AuFeSe₂ (R3m, No. 160) | SevenNet-0 (machine-learned potential) | K0: 36 GPa
Tl₃AsSeS₂ (Cm, No. 8) | GGA-PBE | K0: 12 GPa
Ti₂N₂O (Cmc2₁, No. 36) | GGA-PBE | K0: 101 GPa
Ga₄AlBi₅ (Imm2, No. 44) | PET-OMat-S (machine-learned potential) | K0: 36 GPa
LiAgSe (P2₁, No. 4) | PET-OMat-S (machine-learned potential) | K0: 35 GPa
Ag₂AlGaTe₄ (I-4, No. 82) | r²SCAN | K0: 47 GPa
MgZn3O4 (Pm-3m) | GGA-PBE | K0: 162 GPa
CoNiCu (I4mm) | EAM (force field) | K0: 157 GPa